Computed values

Compound, Space group, Case, Theory, "r_min(F–P), charge state q = +1 [angstrom]", "r_min(F–Al), charge state q = -1 [angstrom]"
ordered In0.25Al0.75P, "P-43m, #215", "point defect F_i, atomically ordered alloy", DD-RSH-CAM, 1.72, 2.07